Computed values

DFT-PBEsol run on KInCl3 (R-3) finished: elastic Debye temperature = 152.9 K
MACE-MPA-0 (machine-learned potential) run on Ir2Si3 (P-4c2) finished: lowest optical phonon at the zone centre (negative if imaginary) = -55.17 cm⁻¹